intermetallic Rh$_{2}$Ni$_{3}$ (space group No. 71) (+1.5% biaxial strain parallel to (001)) was studied in PBEsol, where its near-Fermi-level density of states (DOS, window half-width ≈ 0.2 eV) equals 1.973 states/eV per atom, its spin polarization P close to the Fermi level equals -0.76 %, its strain energy equals 6.552 meV per atom and its half-trace of the in-plane stress tensor (compression negative) equals 6.042 GPa.
Mg$_{2}$Fe$_{2}$Ge$_{2}$N (space group No. 12) was studied in PBEsol, where its near-Fermi-level density of states (DOS, window half-width ≈ 0.2 eV) equals 0.481 states/eV per atom.
IrCuO$_{4}$ (iridium copper oxide) (space group No. 65) was studied in LDA, where its near-Fermi-level density of states (DOS, window half-width ≈ 0.2 eV) equals 0.748 states/eV per atom, its spin polarization P close to the Fermi level equals 14.54 % and its highest spin moment of any atom equals 0.137 μB.
intermetallic MnCoNi$_{4}$ (space group No. 47) was studied in PBEsol, where its near-Fermi-level density of states (DOS, window half-width ≈ 0.2 eV) equals 1.353 states/eV per atom, its spin polarization P close to the Fermi level equals -1.69 % and its highest spin moment of any atom equals 2.286 μB.
Within WC, SrAuBi (space group P4/nmm) is found to have a near-Fermi-level density of states (DOS, window half-width ≈ 0.2 eV) of 0.244 states/eV per atom.
intermetallic Mn$_{2}$FeSn$_{3}$ (space group No. 65) was studied in PBEsol, where its near-Fermi-level density of states (DOS, window half-width ≈ 0.2 eV) equals 0.492 states/eV per atom, its spin polarization P close to the Fermi level equals -39.23 %, its highest spin moment of any atom equals 2.218 μB, its E$_{MAE}$ (easy axis > 0) equals 0.016 meV per atom, its magnetocrystalline anisotropy energy density (positive for an easy axis) equals 0.150 MJ/m³ and its orbital moment of the most magnetic element equals 0.038 μB.
Within AM05, Au2CuSb4 (space group R-3m) is found to have a near-Fermi-level density of states (DOS, window half-width ≈ 0.2 eV) of 0.428 states/eV per atom.
GdCuSi (space group P4/nmm) was studied in BEEF-vdW, where its near-Fermi-level density of states (DOS, window half-width ≈ 0.2 eV) equals 0.346 states/eV per atom, its spin polarization P close to the Fermi level equals 15.90 % and its highest spin moment of any atom equals 6.840 μB.
Within TPSS, intermetallic LuAgPb (space group No. 186) is found to have a near-Fermi-level density of states (DOS, window half-width ≈ 0.2 eV) of 0.177 states/eV per atom.
Within r²SCAN, IrRu5 (space group Cmmm) (-3% biaxial strain in the (001) plane, other dimensions held) is found to have a near-Fermi-level density of states (DOS, window half-width ≈ 0.2 eV) of 0.888 states/eV per atom, a strain energy of 67.85 meV per atom and a half-trace of the in-plane stress tensor (compression negative) of -28.02 GPa.
CeMn3B2 (space group P6/mmm, no. 191) was studied in SOGGA, where its near-Fermi-level density of states (DOS, window half-width ≈ 0.2 eV) equals 1.031 states/eV per atom, its spin polarization P close to the Fermi level equals -58.10 % and its highest spin moment of any atom equals 1.442 μB.
intermetallic Sc$_{2}$PdZn (space group No. 225) was studied in WC, where its near-Fermi-level density of states (DOS, window half-width ≈ 0.2 eV) equals 0.639 states/eV per atom and its mean Fermi velocity ⟨v$_{F}$⟩ equals 4.533 10⁵ m/s.
Within r²SCAN-L, Fe$_{2}$InSe$_{2}$ (iron indium selenide) (space group No. 139) is found to have a near-Fermi-level density of states (DOS, window half-width ≈ 0.2 eV) of 0.430 states/eV per atom, a spin polarization P close to the Fermi level of 39.25 % and a highest spin moment of any atom of 2.695 μB.
Within PBEsol, intermetallic MgPdGa (space group No. 107) is found to have a near-Fermi-level density of states (DOS, window half-width ≈ 0.2 eV) of 0.281 states/eV per atom, a mean Fermi velocity ⟨v$_{F}$⟩ of 8.534 10⁵ m/s, a Hill shear modulus of 41.41 GPa, a modulus of elasticity (Hill average) of 108.3 GPa, an elastic constant C$_{11}$ of 131.0 GPa and an elastic constant C$_{12}$ of 103.9 GPa.
intermetallic MgSc$_{4}$Co$_{5}$ (space group No. 123) (cell parameters taken from MgV$_{4}$Co$_{5}$) was studied in PBEsol (remark: doubtful), where its near-Fermi-level density of states (DOS, window half-width ≈ 0.2 eV) equals 0.351 states/eV per atom.
Within LDA (VWN), intermetallic PdNi$_{2}$AuIn$_{2}$ (space group No. 65) is found to have a near-Fermi-level density of states (DOS, window half-width ≈ 0.2 eV) of 0.626 states/eV per atom.
Within rVV10, intermetallic PuRh$_{3}$ (space group No. 221) (+3% biaxial strain parallel to (110)) is found to have a near-Fermi-level density of states (DOS, window half-width ≈ 0.2 eV) of 4.127 states/eV per atom, a mean Fermi velocity ⟨v$_{F}$⟩ of 1.042 10⁵ m/s, a strain energy of 25.32 meV per atom and a half-trace of the in-plane stress tensor (compression negative) of 8.185 GPa.
IrPd$_{2}$NiSi$_{4}$ (iridium palladium nickel silicide) (space group No. 6) was studied in LDA, where its near-Fermi-level density of states (DOS, window half-width ≈ 0.2 eV) equals 0.239 states/eV per atom.
AlB$_{4}$Sb$_{3}$As$_{2}$ (space group No. 160) was studied in PBEsol, where its near-Fermi-level density of states (DOS, window half-width ≈ 0.2 eV) equals 0.300 states/eV per atom.
Within BEEF-vdW, Ni2Mo2Si3Ge (space group P4mm) is found to have a near-Fermi-level density of states (DOS, window half-width ≈ 0.2 eV) of 0.763 states/eV per atom.
Nb$_{3}$PbC (niobium lead carbide) (space group No. 63) was studied in r²SCAN, where its near-Fermi-level density of states (DOS, window half-width ≈ 0.2 eV) equals 0.557 states/eV per atom.
rhenium(VI) fluoride (space group No. 148) was studied in GAM, where its near-Fermi-level density of states (DOS, window half-width ≈ 0.2 eV) equals 1.025 states/eV per atom, its spin polarization P close to the Fermi level equals 100 % and its highest spin moment of any atom equals 0.794 μB.
Within PBEsol, FeNi$_{6}$Sb (iron nickel antimonide) (space group No. 123) is found to have a near-Fermi-level density of states (DOS, window half-width ≈ 0.2 eV) of 0.738 states/eV per atom, a spin polarization P close to the Fermi level of -48.96 % and a highest spin moment of any atom of 2.926 μB.
intermetallic CrNi$_{5}$Cu$_{2}$ (space group No. 139) was studied in WC, where its near-Fermi-level density of states (DOS, window half-width ≈ 0.2 eV) equals 1.177 states/eV per atom, its spin polarization P close to the Fermi level equals 28.47 % and its highest spin moment of any atom equals 1.375 μB.